SCAN predicts that Sr₂Au₆In [No. 225] (at 1.5 GPa) has an electronic density of states near the Fermi level (within about 0.2 eV) of 0.219 states/eV per atom.
r2SCAN+rVV10 gives VNi₄S₄ [No. 121] a formation energy from the elements of -0.63 eV/atom.
PET-OMAD-S (machine-learned potential) gives Si4CSn2Ge [P1] (remark: doubtful: it relaxed to a cell whose proportions differ from the given one's by over 8%) a shear sound speed (polycrystalline) of 2.140 km/s and a Debye temperature from elastic constants of 265.9 K.
PBEsol+SOC gives Fe₃Pt [No. 10] (cell parameters taken from Fe₃Ni) an electronic density of states near the Fermi level (within about 0.2 eV) of 0.990 states/eV per atom, a maximum local spin moment of 2.416 μB and a max. abs. orbital moment on a single atom of 0.055 μB. When unstrained Fe3Pt (Cu3Au type, Pm-3m) is measured, the ordered moment is 2.7 μB (for Fe, 4.2 K, atomically ordered).